DFT results

B2GP-PLYP-D3(BJ)//ωB97X-D3(BJ) gives the gas-phase dissociation Hf(NiPr2)(OMe)3 → Hf(OMe)3 + NiPr2 (remark: not checked against measurements) a bond dissociation energy at 0 K of 4.08 eV.
r²SCAN predicts that an O atom (neighbours In at 2.11 Å (which has 5 O), In at 2.12 Å (6 O), In at 2.13 Å (3 O); 2.67 Å from the defect) at an O vacancy holding one H (charge -1; as H on metal; the missing O was bonded to 2 In and 2 Zn; nearest metals Zn at 2.1 Å, In at 2.2 Å, In at 2.3 Å, Zn at 2.8 Å and Zn at 3.0 Å) in In-Zn-O in the amorphous phase (In:Zn at. ratio 1:3) (remark: such values missed their lab check; a learned potential made the glass; it may ionize in a larger cell; metals trap two of the electrons, and in HSE06 such forms are almost never as stable as charge +1) has a quadrupole coupling C_Q of ¹⁷O of 4.68 MHz and a field-gradient asymmetry η of 0.59.
PBEsol on HSE06 geometries predicts that a F dopant on an O site adjacent to a F dopant on an O site in cubic yttrium oxide (charge +1, spin 1/2, about C1 symmetry, nucleus: Y with 4 O at 2.19 to 2.30 Å and 2 F at 2.32 to 2.42 Å, with the most spin) (remark: this charge is never the stable one) has a net spin on the atom (in its Voronoi cell) of 0.133 electrons.
HSE06 gives La on Hf's site next to W on Hf's site in monoclinic HfO2 (P21/c) (charge -2, spin 3/2, about C1 symmetry, nucleus: Hf with 7 O at 2.06 to 2.19 Å, 3.2 Å from the atom with the most spin) a net spin on the atom (in its Voronoi cell) of 0.006 electrons, a net s spin on the atom (in its PAW sphere) of 0.001 electrons and a net d spin on the atom (in its PAW sphere) of 0.004 electrons.
harmonic transition-state theory on rev-vdW-DF2 gives the reaction AlH2(Me-amd)* → AlH2* + Me-amd* on Co(0001) (Me-amd: N,N'-dimethylacetamidinate) (remark: this method missed its lab check on barriers; only an estimate, as no saddle converged; a reactant or product has no intact minimum; further bonds break past the saddle) a log10 of the forward rate constant in s⁻¹ (200 °C) of 0.1, a log10 of the forward rate constant in s⁻¹ (300 °C) of 2.4, a log10 of the forward rate constant in s⁻¹ (400 °C) of 4.0 and a log10 of the reaction probability per collision from the gas (300 °C) of 0.0.
r²SCAN gives Ta in an interstitial position in zinc-blende silicon carbide (in the lowest-energy configuration along its migration path) (remark: not checked against measurements) a lowest principal value of the elastic dipole (positive if it expands the crystal) (charge +4, Fermi level at the valence band top) of 24.5 eV, a middle principal value of the elastic dipole (positive if it expands the crystal) (charge +4, Fermi level at the valence band top) of 24.9 eV and a highest principal value of the elastic dipole (positive if it expands the crystal) (charge +4, Fermi level at the valence band top) of 25.3 eV.
HSE06 predicts that a Ca dopant on an Al site adjacent to a Mg dopant on an Al site in sapphire (alumina) (lowest-energy configuration for each charge state) (remark: not checked against measurements) has a lowest principal value of the elastic dipole (positive if it expands the crystal) (charge 0) of 24.1 eV, a middle principal value of the elastic dipole (positive if it expands the crystal) (charge 0) of 27.6 eV and a highest principal value of the elastic dipole (positive if it expands the crystal) (charge 0) of 36.4 eV.
ωB97M-V//ωB97X-D3(BJ) gives the gas-phase dissociation W(CO)5(PMe3)⁻ → W(CO)5⁻ + PMe3 (remark: not checked against measurements; more diffuse functions might bind the anion more) a dissociation energy at 0 K of 0.20 eV.
r2SCAN on r2SCAN+rVV10 geometries gives an N atom (in NH2; bonded to 2 H, and to 2 Al of the surface; one of 2 alike) of the adsorbed product of the step N2H4 → NH2* + NH2* (N2H4 dissociates at its N-N bond) on adsorbate-free Al (111) facet (areal coverage of 0.91 per square nanometer) (remark: the product may have lower forms) a Bader charge of N (ground state) of -1.72 e, a Bader charge of N (with the core hole, counting its charge) of -1.54 e and an adsorbate's gain of Bader electrons with the core hole (which overstates the charge transfer) of 0.38.
r²SCAN predicts that vacancy-assisted Sc migration in ZrB₂ (zirconium diboride) (No. 191) (substitutional on the Zr site, paired with V_Zr) (remark: not checked against measurements; may not be converged with the cell's size) has a solute-vacancy binding energy (positive if they attract) of -0.19 eV.
DD-r2SCAN gives an Ag dopant on a Zn site adjacent to a Zn vacancy defect in wurtzite zinc oxide (No. 186) (spin magnetic moments of 1 and 0 μB in charge states 0 and -1, respectively) (remark: a lower electronic state was found; such values missed their lab check) a vertical emission energy if radiative (electron capture at charge 0) of 1.13 eV, a vertical photoionization energy (electron release from charge -1) of 2.92 eV, a vertical emission energy if radiative (hole capture at charge -1) of 0.43 eV and a vertical photoionization energy (hole release from charge 0) of 2.22 eV.
r2SCAN+rVV10 predicts that a 4-atom Fe cluster on Ag(111) (unreacted with the surface) (remark: this method missed its lab check) has an energy of the heaped or upright form less the flat-lying form of 0.15 eV.